Simulation summary

When a surface Ni atom (bonded to 4 Si, and to O of the adsorbate; 0.1 Å above the adsorbate-free surface's top heavy atom) beside intact adsorbed acetic acid on clean (010) face of orthorhombic NiSi (Pnma, shortest axis b) (adsorbate coverage of 0.89 per nm²) is calculated with RPBE ΔSCF on r²SCAN+rVV10 geometries (remark: its lab check passed, but had no case like this; the thin slab distorts; the surface is metastable, as it has a lower form; at best metastable, as a reacted form is lower), the Ni 2p3/2 binding energy shift relative to the substrate peak is -0.94 eV.